beta-CdP2 (P43212), self-trapped hole by r2SCAN meta-GGA (remark: no self-trapped carrier was found) => trapping energy 0.00 eV
tetragonal AgAlSiSe4 (I-4), self-trapped hole (STH) by r2SCAN+rVV10 (remark: no self-trapped carrier was found) => trapping energy 0.00 eV
orthorhombic YMoB4 (Pbam), electron self-trapping by r2SCAN meta-GGA (remark: no self-trapped carrier was found) => trapping energy 0.00 eV
triclinic barium zinc pyrophosphate (P-1), self-trapped hole (STH) by r2SCAN meta-GGA => trapping energy 0.73 eV, level above valence band 2.14 eV, distortion energy 1.41 eV
2H-molybdenum sulfide selenide (P63mc), electron self-trapping by r2SCAN+rVV10 (remark: no self-trapped carrier was found) => trapping energy 0.00 eV
rhombohedral GST124 (R3m), self-trapped hole (STH) by r2SCAN+rVV10 (remark: no self-trapped carrier was found) => trapping energy 0.00 eV
tetragonal MnAlSi (I4mm), self-trapped hole (STH) by r2SCAN meta-GGA (remark: no self-trapped carrier was found) => trapping energy 0.00 eV
monoclinic Ba3Si2As4 (C2/c), electron self-trapping by r2SCAN+rVV10 (remark: no self-trapped carrier was found) => trapping energy 0.00 eV